Calculated properties

- La2C2IBr, nanosheet: r2SCAN+D4 density of states within about 0.4 eV of the Fermi level 0.270 states/eV per atom
- WMo3SeTe7 (P3m1), neutral W-on-Te antisite (site 5 of 7), 36-atom cell, from the pure elements: PET-OMat-S (machine-learned potential) (remark: doubtful: it includes the strain energy of another functional's geometry) formation energy 4.39 eV
- SnSi5 (P2/m, #10): DFT-PBE lattice constant a 5.641 Å, lattice constant b 3.997 Å, lattice constant c 12.02 Å
- zinc-blende InSb (110) surface, 4.6 Å film: WC calculated band gap 1.12 eV; vs expt.: bulk InSb (sphalerite, F-43m): band gap = 0.18 eV (at Γ)
- mullite-type Al4Bi2O9, substitutional cadmium impurity at the bismuth site (CdBi), 1 in 4: MACE-MPA-0 (machine-learned potential) substitution energy 1.86 eV
- Ni3IrGe2Si2 (I4mm), (100) surface, 9.3 Å film: DFT-PBE work function 4.77 eV
- Ba2Ni5Ge4 (C2/m): DFT-PBEsol volume 18.6 Å³/atom
- TiMg2SiO6 (R3, #146), substitutional indium impurity at the titanium site (InTi), 1 in 4: PET-OMat-S (machine-learned potential) substitution energy 6.10 eV
- FeTeS (P21/c): BLYP (remark: doubtful) density of states within about 0.4 eV of the Fermi level 0.516 states/eV per atom
- AuCuCd2Pb2 (F222), (110) surface, 4.8 Å film: DFT-PBE work function 4.14 eV
- Al3Cu2Ir (Cmmm, #65): optB88-vdW (remark: doubtful: it includes the strain energy of another functional's geometry) formation energy -0.43 eV/atom
- Sn2SSe (Amm2), sheet, 1 layer: DFT (LDA) (remark: doubtful) electron affinity 3.56 eV